Computed values

## Ca3Ti2O7 (#36)
DD-r2SCANH results
smallest vertical gap relative to the band gap E_g, both from DD-r2SCANH: 0.05 eV

## chalcopyrite silver indium sulfide (#122)
DD-r2SCANH with spin-orbit coupling results
smallest vertical gap relative to the band gap E_g, both from DD-r2SCANH: 0.00 eV

## Ga5As3Se3 (#8)
DD-r2SCANH with spin-orbit coupling results
smallest vertical gap relative to the band gap E_g, both from DD-r2SCANH: 0.00 eV

## alpha-germanium selenide
DD-r2SCANH with spin-orbit coupling results
smallest vertical gap relative to the band gap E_g, both from DD-r2SCANH: 0.00 eV

## BaCuScS3 (#63)
DD-r2SCANH with spin-orbit coupling results
smallest vertical gap relative to the band gap E_g, both from DD-r2SCANH: 0.20 eV

## barium indium tantalate (#225)
DD-r2SCANH with spin-orbit coupling results
smallest vertical gap relative to the band gap E_g, both from DD-r2SCANH: 0.00 eV

## BaPbCl2F2 (P4/nmm)
DD-r2SCANH with spin-orbit coupling results
smallest vertical gap relative to the band gap E_g, both from DD-r2SCANH: 0.00 eV

## BaYZn3GaO7 (#186)
DD-r2SCANH with spin-orbit coupling results
smallest vertical gap relative to the band gap E_g, both from DD-r2SCANH: 0.00 eV

## orthorhombic lanthanum indate (#62)
DD-r2SCANH with spin-orbit coupling results
smallest vertical gap relative to the band gap E_g, both from DD-r2SCANH: 0.00 eV

## CuMg2InS4 (#31)
DD-r2SCANH with spin-orbit coupling results
smallest vertical gap relative to the band gap E_g, both from DD-r2SCANH: 0.00 eV

## InSiS3 (#162)
DD-r2SCANH with spin-orbit coupling results
smallest vertical gap relative to the band gap E_g, both from DD-r2SCANH: 0.66 eV

## CuScS2 (#156)
DD-r2SCANH with spin-orbit coupling results
smallest vertical gap relative to the band gap E_g, both from DD-r2SCANH: 0.70 eV

## CdZn2S3 (#36)
DD-r2SCANH with spin-orbit coupling results
smallest vertical gap relative to the band gap E_g, both from DD-r2SCANH: 0.00 eV

## YHS (#187)
DD-r2SCANH with spin-orbit coupling results
smallest vertical gap relative to the band gap E_g, both from DD-r2SCANH: 0.46 eV

## BiZrO4 (P-1)
DD-r2SCANH with spin-orbit coupling results
smallest vertical gap relative to the band gap E_g, both from DD-r2SCANH: 0.00 eV

## TbBiSe3 (#160)
DD-r2SCANH results
remark: 4f levels left out
smallest vertical gap relative to the band gap E_g, both from DD-r2SCANH: 0.02 eV

## Ti2O(PO4)2 (#12)
DD-r2SCANH results
smallest vertical gap relative to the band gap E_g, both from DD-r2SCANH: 0.12 eV

## Tl2Sn2S5 (#15)
DD-r2SCANH with spin-orbit coupling results
smallest vertical gap relative to the band gap E_g, both from DD-r2SCANH: 0.07 eV

## Sr4Cu2O7 (P21/c)
DD-r2SCANH with spin-orbit coupling results
smallest vertical gap relative to the band gap E_g, both from DD-r2SCANH: 0.14 eV

## Tl4As2O7 (P-3m1)
DD-r2SCANH with spin-orbit coupling results
smallest vertical gap relative to the band gap E_g, both from DD-r2SCANH: 0.30 eV

## SiSeS (#14)
DD-r2SCANH with spin-orbit coupling results
smallest vertical gap relative to the band gap E_g, both from DD-r2SCANH: 0.03 eV

## Ba2Sr2CaTi5O15 (#6)
DD-r2SCANH with spin-orbit coupling results
smallest vertical gap relative to the band gap E_g, both from DD-r2SCANH: 0.37 eV

## Cu2Al2TeSe3 (#5)
DD-r2SCANH with spin-orbit coupling results
smallest vertical gap relative to the band gap E_g, both from DD-r2SCANH: 0.00 eV

## LiMgPdSn-type TiFeCoAl
DD-r2SCANH results
smallest vertical gap relative to the band gap E_g, both from DD-r2SCANH: 0.00 eV

## CdAsP (#33)
DD-r2SCANH with spin-orbit coupling results
smallest vertical gap relative to the band gap E_g, both from DD-r2SCANH: 0.14 eV

## Na2Se2O7 (#2)
DD-r2SCANH with spin-orbit coupling results
smallest vertical gap relative to the band gap E_g, both from DD-r2SCANH: 0.10 eV

## GaTiTaO6 (#102)
DD-r2SCANH with spin-orbit coupling results
smallest vertical gap relative to the band gap E_g, both from DD-r2SCANH: 0.00 eV

## sphalerite zinc telluride
DD-r2SCANH with spin-orbit coupling results
smallest vertical gap relative to the band gap E_g, both from DD-r2SCANH: 0.00 eV

## Li2PtO2 (#71)
DD-r2SCANH with spin-orbit coupling results
smallest vertical gap relative to the band gap E_g, both from DD-r2SCANH: 0.04 eV

## GeSeS (#14)
DD-r2SCANH with spin-orbit coupling results
smallest vertical gap relative to the band gap E_g, both from DD-r2SCANH: 0.36 eV

## RbNaCd3O4 (Cm)
DD-r2SCANH with spin-orbit coupling results
smallest vertical gap relative to the band gap E_g, both from DD-r2SCANH: 0.00 eV

## MgTiN2 (#166)
DD-r2SCANH results
smallest vertical gap relative to the band gap E_g, both from DD-r2SCANH: 1.15 eV